First-principles data

r2SCAN meta-GGA predicts that ZnSiO3 (zinc metasilicate) (#161) has a lattice constant a of 4.845 Å, a lattice constant c of 12.36 Å, a density of 5.612 g/cm³, a mean distance to the nearest neighbour of 1.817 Å and a mean distance from Si to its 6 nearest neighbours of 1.803 Å. As measured, ZnSiO3 (amorphous) has a density of 3.86 g/cm³ (glass).
HSE06 hybrid DFT predicts that chalcopyrite silver gallium telluride (-1.5% strain applied along the [110] axis) has a mean transverse strain of 0.473 %.
r2SCAN meta-GGA predicts that ordered Fe3Sn0.5Si0.5 (#123) (remark: doubtful: it relaxed to a cell whose proportions differ from the given one's by over 8%) has a transverse speed of sound in a polycrystal of 1.989 km/s and an elastic Debye temperature of 288.4 K.
HISS predicts that ordered Ta0.5Nb0.5N (#157) (remark: doubtful) has a density of states within about 0.4 eV of the Fermi level of 0.062 states/eV per atom.